Crystal & Symmetry & System & Theory & Remark & Formation energy E_f [eV] \\
\hline
Y2Cu2Ga & C2/m, No. 12 & neutral Ga-on-Y antisite (Ga_Y), supercell size: 35 atoms, reference: pure elements & r2SCAN & - & 0.46 \\
Si2Te & - & neutral vacant Si site (Va_Si) (next to 2 Si and 2 Te) in a sheet, 24-atom cell, Si-rich growth conditions & PBEsol & - & 0.80 \\
CuZnBi & F-43m, No. 216 & neutral vacant Cu site (Va_Cu), supercell size: 24 atoms, reference: pure elements & PBEsol & doubtful & -0.24 \\
InPO4 & I41/amd, No. 141 & neutral vacant O site (Va_O), supercell size: 36 atoms, reference: pure elements & r2SCAN & - & 4.73 \\